At the HSE06 on r2SCAN geometries level, a Zn atom (bonded to 4 O; to 5 O without the defect; 1.91 Å from the defect) at an O vacancy (charge +2; the missing O was bonded to 1 In, 1 Ga and 2 Zn; nearest metals Zn at 1.9 Å, Ga at 2.1 Å, Zn at 2.5 Å, In at 3.0 Å and Ga at 3.1 Å) in amorphous form of InGaZnO₄ (remark: such values missed their lab check; a learned potential made the glass) shows a QCC C_Q for Zn-67 of 31.1 MHz.
At the transition-state theory on optB88-vdW//r2SCAN+rVV10 level, the reaction Mo(CO)6 → Mo(CO)5* + CO on H-terminated Si(100)-(2×1), one H per surface dimer atom (at a gas pressure of 10 Pa, in a 1.18 nm² simulation cell) (remark: r2SCAN+rVV10 missed its lab check on sticking probabilities) shows a log10 of the net turnover frequency in s⁻¹ at 150 °C, neglecting competing reactions of -9.9, a log10 of the net turnover frequency in s⁻¹ at 250 °C, neglecting competing reactions of -7.9, a log10 of the net turnover frequency in s⁻¹ at 350 °C, neglecting competing reactions of -6.5 and a log10 of the net turnover frequency in s⁻¹ at 450 °C, neglecting competing reactions of -5.4.
According to PBE0-D4//rev-vdW-DF2, gaseous InC4H13N2 in the saturated vapor over solid In2(C2H7N2)2(Me)4 (C2H7N2 has SMILES CN(C)[NH-]) (molecular crystal, space group P-1, 1 formula unit per primitive cell, hypothetical packing copied from the Ga analogue) (remark: the same calculation in rev-vdW-DF2 missed its lab check on differences between like compounds; melting and decomposition are ignored; this method overstates metal-organics' vapor pressures, on average over tenfold; the real compound may be bridged, and far less volatile) has a gas-phase mole fraction at the 1 Torr saturation temperature of 6.6e-10.
According to CCSD(T)//ωB97X-D3(BJ), the gas-phase silylation Al(CH3CH(CH3)O)(CH3)2 + Si2H6 → Al(CH3CH(CH3)O)(SiH3)(CH3) + SiH3CH3 (remark: not checked against measurements) has a H(products) − H(reactants) at 298 K of 1.7 kJ mol⁻¹.
At the r2SCAN+rVV10 level, a slab model of the monoclinic HfO₂ (011) surface (P21/c, free-standing, 6 cation layers) (clean surface) (remark: not checked against measurements) shows an ECN of cation layer 1 from each surface, averaged over the two sides of 5.3, an ECN of cation layer 2 from each surface, averaged over the two sides of 6.5 and an ECN of cation layer 3 from each surface, averaged over the two sides of 6.8.
At the HSE06 on r2SCAN geometries level, an O atom (bonded to 1 In, 1 Ga and 1 Zn; 3.77 Å from the defect) at an O vacancy holding two H (charge +2; as one H on metal and a hydroxyl; the missing O was bonded to 2 In and 1 Ga; nearest metals Ga at 1.8 Å, In at 2.2 Å, In at 2.4 Å, Ga at 3.4 Å and Zn at 3.5 Å) in amorphous indium gallium zinc oxide with an atomic ratio of In:Ga:Zn = 3:1:2 (remark: such values missed their lab check; a learned potential made the glass) shows a ¹⁷O quadrupolar coupling constant C_Q of 4.81 MHz.
At the dielectric-dependent r2SCAN hybrid on r2SCAN geometries level, the screw-oriented perfect dislocation in aluminum phosphide (space group F4̄3m, No. 216) (Burgers vector 1/2⟨110⟩, line along ⟨110⟩, core structure: glide set, reconstructed with a double period, dipole array with cores 19 Å apart) (remark: the same calculation in HSE06 missed its lab check) shows an energy of the highest occupied state above the bulk valence band maximum, for a bulk band gap of 2.58 eV of 0.34 eV and a lowest unoccupied level relative to the bulk VBM (bulk band gap 2.58 eV) of 2.49 eV.
According to rev-vdW-DF2//r2SCAN+rVV10, the reaction [CHO2]* + HfCl4 → Cl* + [CHO2]HfCl3 at a full inhibitor layer of HCOOH (bound by HCOOH + OH* → CHO2* + H2O; 4.1 per nm²) on amorphous SiO2 with 4.1 OH per nm² (1.45 nm² cell) (remark: not checked against measurements; from a constrained structure, not a true saddle; one patch of a glass that a learned potential made; the slab has a lower form) has an ETS relative to the separated reactants of 0.29 eV and an activation energy from the adsorbed state of 1.30 eV.
According to r2SCAN ΔSCF on r2SCAN+rVV10 geometries, a Si atom (bonded to H and 3 Cl) of intact adsorbed SiHCl3 on bare RuAl(110) (coverage 1.00 per nm²) (remark: not checked against measurements; at best metastable, as a reacted form is lower) has a Si 2p3/2 binding energy shift vs. gaseous SiHCl₃ (reference Si bonded to H and 3 Cl) after adding the work function of the surface without the adsorbate of -1.78 eV, an initial-state part of the Si 2p3/2 shift (relative to Si bonded to H and 3 Cl in gaseous SiHCl3, after adding the adsorbate-free surface's work function) of 0.84 eV and a final-state (screening) part of the Si 2p3/2 shift (relative to Si bonded to H and 3 Cl in gaseous SiHCl3, after adding the adsorbate-free surface's work function) of -2.62 eV.
According to HISS, N occupying the oxygen site in amorphous 1:4:1 In-Ga-Zn oxide (O site, host distances d(O–Zn) = 1.96, 1.98 Å, d(O–Ga) = 2.02 Å, d(O–In) = 2.17 Å, EF = E_CBM, μ = ½E(N₂) and ½E(O₂)) (remark: a learned potential made the glass; not checked against measurements, and a related check on crystals missed; a single hole may be bound too weakly; one site in one model) has a formation energy at charge 0 of 5.05 eV.
According to r2SCAN with semicore states, a Ga atom (bonded to 4 O at 1.84 to 1.94 Å) in amorphous Ga-Zn oxide (Ga:Zn = 5:1) (defect-free, quenched sample 1) (remark: such values missed their lab check; a learned potential made the glass) has a ⁷¹Ga QCC (C_Q) of -14.4 MHz.
At the HSE level, the vacancy (Va_Ge) in diamond-cubic germanium (lowest-energy configuration for each charge state) (remark: the spin is unsure) shows a one third of the trace of the isotropic elastic dipole tensor, Tr(P)/3, in the -1 charge state with the Fermi energy at the valence-band edge (positive if the defect expands the lattice) of -7.2 eV.
According to rev-vdW-DF2, the reaction Ru(tmm)(CO)3* → Ru(CO)3* + tmm* on Ru(0001) precovered with 3.8 NH per nm² (1.59 nm² cell, tmm: trimethylenemethane) (remark: this method missed its lab check on clean surfaces' barriers; the barrier may be too high, as the path starts above the reactants' lowest state; DFT didn't follow the whole path) has an ETS relative to the gas-phase reactant of -2.02 eV.
According to GGA-PBEsol, a single Al adatom on Al(111) (remark: the same calculation in r2SCAN+rVV10 missed its lab check on barriers) has an adatom migration barrier for hopping in the most favourable direction of 0.038 eV.
At the RPBE//rev-vdW-DF2 level, adsorbed SiClF₂ on Si-terminated NbSi₂(101̄2) (remark: the same calculation in rev-vdW-DF2 missed its lab check) shows a ΔE_form (ref. HF(g), SiH₄(g), HCl(g), H₂(g)) of -2.98 eV.
At the r2SCAN+rVV10 level, Si-doped monoclinic HfO₂ (P21/c) with 6.25% of cation sites substituted (in-plane lattice fixed to the polar phase's (111) plane at +1% biaxial strain, most stable orientation of this phase, one Hf₃₀Si₂O₆₄ special quasirandom structure) (remark: not checked against measurements; the monoclinic phase is strongly distorted) shows an energy relative to the polar orthorhombic Pca2_1 film of 11.1 meV per formula unit.
According to r²SCAN, ruthenium at an interstitial site (Ruᵢ) in zinc-blende boron phosphide (space group F4̄3m, No. 216) has a ruthenium Bader net charge at a total defect charge of +2 of 0.09 e, a ruthenium Bader net charge at a total defect charge of +1 of 0.02 e, a ruthenium Bader net charge at a total defect charge of 0 of -0.01 e and a ruthenium Bader net charge at a total defect charge of -1 of -0.12 e.
At the DLPNO-CCSD(T)/CBS//B3LYP-D4 plus ωB97M-V/SMD solvation level, HF-mediated Si–O bond scission in the SiO₂ model cluster Si(OSiH₃)F₂-OSiH₃ in water (3 additional explicit water molecules, 1 M etchant, associative mechanism) (remark: this method missed its lab check) shows a ΔG‡ at 25 °C (maximum rise in G from the reactants or any prior minimum) of 53.0 kJ mol⁻¹ and a log10(k_Eyring/s⁻¹) per bond at 25 °C with 1 mol/L etchant of 3.5.
According to r²SCAN, a Ga atom (bonded to 4 O; 3.09 Å from the defect) at interstitial H (charge -1; as H on metal; nearest metals Zn at 1.7 Å, Ga at 1.7 Å, Zn at 2.3 Å, Zn at 2.7 Å and Ga at 3.1 Å) in amorphous In-Ga-Zn oxide (In:Ga:Zn = 4:1:1) (remark: not checked against measurements; a learned potential made the glass; usually not the lowest form at this charge; without the cell's charged background, about 0.2 eV higher per unit of positive charge; with the core hole its sign may differ) has a Ga 1s binding energy shift in the initial-state approximation, relative to the Ga mean in the pristine film of -0.03 eV and an initial-state Ga 1s core-level binding energy shift relative to the same atom in the defect-free structure of 0.09 eV.
According to ωB97M-V/SMD//B3LYP-D4, the first transition state in the aqueous cleavage of the Si-Si bond of SiH3-SiH3 (a cluster model of silicon) by HO2⁻ (keeping its O-O bond) (3 further explicit waters, etchant at 1 mol/L, associative path; at this point: Si-O forms) has a Wiberg bond index (WBI) for the Si-Si bond to the departing group of 0.99, a partial charge on the central Si from IAO population analysis of 0.46 e, a charge of the departing Si atom in the intrinsic atomic orbital basis of 0.36 e and a Wiberg bond order (WBO) of the forming silicon–oxygen bond of 0.21.
At the PBE0-D4//rev-vdW-DF2 level, the sublimation 1/2 Al2(NHtBu)2(NMe2)4(s) → AlC8H22N3(g) (molecular solid crystallizing in P21/c, primitive cell containing 2 formula units) (remark: the same calculation in rev-vdW-DF2 missed its lab check on differences between like compounds) shows a static sublimation energy without vibrational contributions of 181.0 kJ mol⁻¹ and an estimated sublimation enthalpy ΔH_sub at 298 K (static ΔE_sub − 2RT) of 176.1 kJ mol⁻¹.
At the PBEsol (partly with r2SCAN force constants) + T-matrix and Boltzmann transport level, molybdenum incorporated on the aluminum sublattice (Mo_Al) in wurtzite aluminum nitride (space group P6₃mc, No. 186) (+3 charge state, excluding phonon scattering by free carriers, isotropic average) (remark: the same calculation in r2SCAN missed its lab check on dopants that give free carriers; the defect's scattering is probably a little low; from a small supercell, whose images affect the defect strongly) shows a concentration of defects at which the phonon thermal conductivity at 300 K falls by 10% of 3.3e+18 cm^-3 and a concentration of defects at which the phonon thermal conductivity at 300 K falls by 50% of 4.3e+19 cm^-3.
At the ωB97M-V/SMD//B3LYP-D4 level, aqueous Ge-H hydrolysis of the SiGe model cluster GeH₂(SiH₃)-H by H2O (3 additional explicit water molecules, pure water, direct pathway without an adduct) (remark: this method missed its lab check; the change with temperature is unreliable; ωB97M-V's barriers for Ge and SiGe are far above those from measured etch rates) shows a ΔG‡ at 80 °C (maximum rise in G from the reactants or any prior minimum) of 197.9 kJ mol⁻¹, a lg(k/s⁻¹) per bond from Eyring theory in pure H2O at 80 °C of -16.4, a ΔG‡ at 160 °C (maximum rise in G from the reactants or any prior minimum) of 211.1 kJ mol⁻¹ and a lg(k/s⁻¹) per bond from Eyring theory in pure H2O at 160 °C of -12.5.
According to r²SCAN, an O atom (bonded to 1 In and 3 Zn; 2.34 Å from the defect) at interstitial H (charge -1; as a hydroxyl; nearest metals Zn at 2.4 Å, Zn at 2.5 Å, Zn at 2.5 Å, Zn at 2.5 Å and Zn at 2.6 Å) in In-Zn-O in the amorphous phase (In:Zn at. ratio 1:5) (remark: such values missed their lab check; a learned potential made the glass; it may ionize in a larger cell; metals trap two of the electrons, and in HSE06 such forms are almost never as stable as charge +1) has a ¹⁷O quadrupolar coupling constant C_Q of 2.27 MHz and a η (EFG) of 0.78.
At the r2SCAN+rVV10 level, Sn single atom + V_Se(top) in free-standing 1H-WSe₂ monolayer (adsorbed state for incidence from below) (remark: this method missed its lab check) shows an out-of-plane position relative to the sheet centre plane of -4.40 Å.
According to r²SCAN, an O atom (bonded to 4 Zn; 3.09 Å from the defect) at an O vacancy (charge 0; the missing O was bonded to 2 In and 1 Zn; nearest metals Zn at 1.6 Å, In at 1.9 Å, In at 2.3 Å, Zn at 2.7 Å and Zn at 3.1 Å) in In-Zn-O in the amorphous phase (In:Zn at. ratio 1:3) (remark: not checked against measurements; a learned potential made the glass; it may ionize in a larger cell; with the core hole its sign may differ) has an O 1s binding energy shift in the initial-state approximation, relative to the O mean in the pristine film of 0.20 eV and an initial-state O 1s core-level binding energy shift relative to the same atom in the defect-free structure of 0.09 eV.
At the PBEsol on r2SCAN+rVV10 geometries level, N substituting for O at the 180° domain wall on (010) in ferroelectric orthorhombic (Pca2_1) ZrO₂ (locally Pbca, tetragonal mode reversed, no shift of the polar layers, q = -1, 4-coordinate O site, defect at (0.25, 0.25, 0.25) in the nonpolar parent cell, 54 Å² of wall per defect) (remark: not checked against measurements; uncorrected for its images' field, which can attract the wall) shows a defect–domain-wall binding energy (positive = attractive) of 0.010 eV and an absolute energy difference between the two domains of 0.000 eV.
According to r2SCAN+rVV10 with PBEsol's Born charges and ε∞, rutile TiO2 with 1 La for Ti and 1 Ta for Ti in 16 formula units (lowest arrangement found, stress-free, space group P1, the ideal rutile cell's axes a ≤ b, single domain at 0 K and fixed strain) (remark: this method missed its lab check; the rutile cell is partly reconstructed; the rutile cell can't hold a distortion that may lower it; the cell is polar, so this may be a frozen ferroelectric's response; undoped rutile TiO2 comes out much too soft) has a differential permittivity along c averaged over fields from −1 to +1 MV/cm of 183, an induced polarization at 1 MV/cm in the stiffer direction along the c axis of 14.82 μC/cm2, an electrostatic energy density stored under a c-axis field of 1 MV/cm in the stiffer sense of 7.14 J/cm³, an induced polarization at 1 MV/cm in the softer direction along the c axis of 17.47 μC/cm2 and a capacitive energy density at a c-axis field of 1 MV/cm (dielectrically softer polarity) of 8.89 J/cm³.
According to binary-encounter-Bethe (BEB) theory on Hartree-Fock orbitals with an ωB97M-V threshold, gaseous NiCpH (name: (cyclopentadienyl)hydridonickel) (remark: not checked against measurements; its ionization threshold is unsure; Hartree-Fock's electronic state may differ from DFT's) has a Maxwellian EII rate coefficient at kT_e = 2 eV of 5.7e-16 m³/s, a Maxwellian EII rate coefficient at kT_e = 3 eV of 3.7e-15 m³/s, a Maxwellian EII rate coefficient at kT_e = 5 eV of 2e-14 m³/s and a Maxwellian EII rate coefficient at kT_e = 10 eV of 9.6e-14 m³/s.
According to r²SCAN, an O vacancy in a stack of monoclinic HfO₂(010) sandwiched between Mo(110) electrodes (1.6 Å from the outermost atomic plane of the electrode at interface 1, coordinated by 2 Hf and 2 Mo, 9.4×10¹³ cm⁻²) (remark: one site in one model; not checked against measurements) has a ΔEf at the gate-electrode Fermi level, O₂ molecules as reference of 4.78 eV, a scavenging energy for moving this site's O to an interstitial site inside the electrode (negative = favourable) of 4.00 eV and an energy cost of taking O from this site to the nearer interface (negative = energy gain) of 0.09 eV.
At the DD-PBE0 level, O vacancy in amorphous In–Zn–O with a cation ratio In:Zn of 2:1 (number of atoms: 168, sample index: 4, Fermi level: CBM, reference: ½O₂) (remark: a learned potential made the glass; not checked against measurements) shows a sum of the lowest formation energy and the long-range migration barrier, charge +2 of 2.96 eV.
According to LAK + Boltzmann transport with a constant mean free path, NaBa₂O (space group Cmme, No. 67) (at the r2SCAN equilibrium geometry, lattice constants ordered a < c < b) (remark: the same calculation in r2SCAN missed its lab check; without dispersion, so weakly bound layers or chains may lie too far apart) has a Hall carrier density at 295 K from the absolute value of the average Hall coefficient of 5.38 ×10²² cm⁻³ and a Hall mobility per nm of mean free path at 295 K of 0.294 cm²/(V s).